Y8CP3S4 (space group R-3m), neutral V_S defect (site 1 of 2), relative to the pure elements, supercell of 32 atoms
functional: r2SCAN
defect formation enthalpy ΔHf: 5.0 eV

rubidium thallium sulfide RbTlS (space group R3m), neutral Tl_Rb defect, relative to the pure elements, supercell of 36 atoms
functional: PBEsol
defect formation enthalpy ΔHf: 1.2 eV

barium platinum arsenide BaPt2As2 (space group I4/mmm), neutral V_As defect (4-fold site), relative to the pure elements, supercell of 30 atoms
functional: r2SCAN
defect formation enthalpy ΔHf: 1.3 eV

magnesium lanthanum antimonide MgLaSb2 (space group P4/nmm), neutral Mg_Sb defect (8-fold site), relative to the pure elements, supercell of 32 atoms
functional: PBEsol
defect formation enthalpy ΔHf: 1.1 eV

V2Ni13 intermetallic (space group P-1), neutral Va_V defect, Ni-rich case, periodic cell with 30 atoms
functional: PBEsol
defect formation enthalpy ΔHf: 2.0 eV

Y6RuRh5 intermetallic (space group Cmmm), neutral Ru_Y defect (next to 6 Rh and 2 Ru), relative to the pure elements, supercell of 36 atoms
functional: SevenNet-l3i5 (machine-learned potential)
defect formation enthalpy ΔHf: 2.7 eV

barium lanthanum niobium oxide Ba2LaNbO6 (space group R-3), neutral Nb_Ba defect, relative to the pure elements, supercell of 30 atoms
functional: PBEsol
defect formation enthalpy ΔHf: 4.2 eV

Hf4SSe3Te4 (space group Pm), neutral V_Se defect (site 2 of 3), relative to the pure elements, supercell of 24 atoms
functional: rVV10
defect formation enthalpy ΔHf: 3.9 eV

NbNi2Al3 intermetallic (space group P4/mmm), neutral V_Nb defect, relative to the pure elements, supercell of 24 atoms
functional: TM
remark: doubtful: it includes the strain energy of another functional's geometry
defect formation enthalpy ΔHf: 2.3 eV

Pt4PdCu4 intermetallic (space group I4/mmm), neutral H_i defect, relative to the pure elements, supercell of 27 atoms
functional: PBEsol
defect formation enthalpy ΔHf: 0.1 eV

SrInP (space group P3m1), neutral Sr vacancy, 27-atom cell, from the pure elements
functional: r²SCAN+rVV10
remark: doubtful
defect formation enthalpy ΔHf: 3.6 eV

Au4Ag5InSn2 intermetallic (space group P3m1), neutral Sn_In defect, relative to the pure elements, supercell of 48 atoms
functional: vdW-DF-cx
remark: doubtful: it includes the strain energy of another functional's geometry
defect formation enthalpy ΔHf: 0.1 eV

Ta2W2S7Te (space group P1), neutral V_S defect (site 6 of 7), relative to the pure elements, supercell of 24 atoms
functional: HSE06+D3(BJ)
remark: doubtful: it includes the strain energy of another functional's geometry
defect formation enthalpy ΔHf: 3.6 eV

Bi4As2S3 (space group P-3m1), neutral As_S defect (6-fold site), relative to the pure elements, supercell of 36 atoms
functional: LDA
remark: doubtful: it includes the strain energy of another functional's geometry
defect formation enthalpy ΔHf: 1.5 eV

InGaSSe (space group Pmn21), neutral V_S defect, relative to the pure elements, supercell of 32 atoms
functional: SOGGA11
remark: doubtful: it includes the strain energy of another functional's geometry
defect formation enthalpy ΔHf: 1.7 eV

Zr3Pd5 intermetallic (space group P4/mmm), neutral V_Pd defect (site 1 of 3), Zr-rich case, periodic cell with 32 atoms
functional: HSE06
remark: doubtful: it includes the strain energy of another functional's geometry
defect formation enthalpy ΔHf: 1.4 eV

Ra2ScPtO6 (space group Fm-3m), neutral O vacancy, 40-atom cell, from the pure elements
functional: HSE06
remark: doubtful: it includes the strain energy of another functional's geometry
defect formation enthalpy ΔHf: 0.8 eV

LaIrAl (space group Pnma), neutral Al vacancy, 24-atom cell, from the pure elements
functional: r2SCAN
defect formation enthalpy ΔHf: 2.1 eV

MgRh4Zn3 (space group R-3m), neutral Rh-on-Mg antisite, 32-atom cell, from the pure elements
functional: r2SCAN
defect formation enthalpy ΔHf: 1.5 eV

LuCuAl intermetallic (space group P31m), neutral Al_Cu defect (6-fold site), relative to the pure elements, supercell of 27 atoms
functional: r²SCAN+SOC
remark: doubtful
defect formation enthalpy ΔHf: 0.5 eV

TaNbWMo intermetallic (space group Cmm2), neutral V_Nb defect, relative to the pure elements, supercell of 36 atoms
functional: PBEsol
defect formation enthalpy ΔHf: 3.9 eV

HfZrSe3Te (space group C2/m), neutral Zr_Hf defect, relative to the pure elements, supercell of 36 atoms
functional: rMS-RPBEl
remark: doubtful: it includes the strain energy of another functional's geometry
defect formation enthalpy ΔHf: -0.2 eV

BaAlBO3F2 (space group P63/m), neutral O vacancy, 48-atom cell, from the pure elements
functional: PBEsol
defect formation enthalpy ΔHf: 6.2 eV

Hf6PdGa2 intermetallic (space group P-62m), neutral V_Ga defect, relative to the pure elements, supercell of 27 atoms
functional: r²SCAN+SOC
remark: doubtful: it includes the strain energy of another functional's geometry
defect formation enthalpy ΔHf: 3.5 eV